DFT results

TASK predicts that La3YLu2O9 [P3m1] (-3% biaxial strain in the (10-10) plane) has a calculated band-gap energy of 4.87 eV.

HSE06 gives Rh2NiCuAl4 [Amm2] (pressurized to 10 GPa) a calculated band-gap energy of 0.00 eV.

HSE06+D3(BJ) gives C22H12S2 [P21] a calculated band-gap energy of 2.13 eV.

SCAN gives HfTaS2Te2 [P3m1] a calculated band-gap energy of 0.00 eV.

PBEsol+D3(BJ) gives Bi5Sb3O14 [P-1] a calculated band-gap energy of 1.12 eV.

HISS gives FeRh6Pd [Pmm2] (remark: not the ground state) a calculated band-gap energy of 0.00 eV.

HISS+SOC predicts that ordered Cd0.25Hg0.75Te [I-42m] ((100) biaxial strain, ε_∥ = +2%, ε_⊥ = 0) has a calculated band-gap energy of 0.20 eV.

B1WC predicts that Na2Mn3Cl8 [R-3m] (spin-parallel state) has a calculated band-gap energy of 4.11 eV.

PBEsol predicts that Co2NiAg3 [P3m1] ((0001) in-plane biaxial strain of +1%) has a calculated band-gap energy of 0.00 eV.

rVV10 predicts that HfPd2Se6 [C2/m] (on the lattice of PtPd2Se6) has a calculated band-gap energy of 0.00 eV.

HSEsol predicts that YLuBi2 [P4/mmm] has a calculated band-gap energy of 0.00 eV.

HSE06 gives TiV2Mn [Fm-3m] a calculated band-gap energy of 0.00 eV.

HSE06 gives Ga4Al3P2As5 [Imm2] (pressurized to 4 GPa) a calculated band-gap energy of 2.01 eV.

BEEF-vdW gives Ga5N2PSb2 [R3m] (at 2.5 GPa) a calculated band-gap energy of 0.00 eV.

LC-ωPBE predicts that C2HCl5 [Pnma] (pressurized to 0.5 GPa) has a calculated band-gap energy of 12.35 eV.

rVV10 predicts that C4H4N2O3 [P-1] (pressurized to 1.5 GPa) has a calculated band-gap energy of 2.37 eV.

HSE06 predicts that BeCN2 [I-42d] has a calculated band-gap energy of 5.87 eV.

rev-vdW-DF2 predicts that ZrSn3S5Te3 [P3m1] (pressurized to 1.5 GPa) has a calculated band-gap energy of 0.00 eV.

PBEsol predicts that Ge4Si3C [R3m] ((11-20) in-plane biaxial strain of -1.5%) has a calculated band-gap energy of 0.00 eV.

HSE06 gives La2MoWN6 [R3] (using the Lu2MoWN6 cell parameters) a calculated band-gap energy of 1.71 eV.

r2SCAN predicts that Ga3Al2AsNP3 [C2221] ((001) in-plane biaxial strain of +1%) has a calculated band-gap energy of 1.45 eV.

HSE06 gives KAcCl4 [Fd-3m] a calculated band-gap energy of 5.32 eV.

HSE06+D3(BJ) predicts that C28H16N2 [C2/c] (pressurized to 4.5 GPa) (remark: doubtful: the cell isn't fully relaxed) has a calculated band-gap energy of 1.94 eV.

r2SCAN predicts that Fe5Co6Ga [Immm] has a calculated band-gap energy of 0.00 eV.

LDA predicts that C7H8Se [P21] (pressurized to 2 GPa) (remark: doubtful: it relaxed to a cell whose proportions differ from the given one's by over 8%) has a calculated band-gap energy of 2.65 eV.

rev-vdW-DF2 predicts that VSCl [C2/m] ([010] axis strained uniaxially by -2.4%) has a calculated band-gap energy of 0.00 eV.

MS0 predicts that NbWCo9Cu [R3m] has a calculated band-gap energy of 0.00 eV.

r2SCAN predicts that In5AlN6 [Pm] has a calculated band-gap energy of 0.31 eV.

HSEsol gives Sn2Zn3Se2Te3 [Imm2] a calculated band-gap energy of 0.00 eV.

r2SCAN gives β-molybdenum disilicide ([11-20] axis strained uniaxially by -1%) a calculated band-gap energy of 0.15 eV.

HSE06 gives Ni12AlP3 [P4/mmm] (at 6 GPa) a calculated band-gap energy of 0.00 eV.

HSE06+D3(BJ) gives C18H10Cl2 [P-1] (pressurized to 6 GPa) (remark: doubtful: the cell isn't fully relaxed) a calculated band-gap energy of 1.26 eV.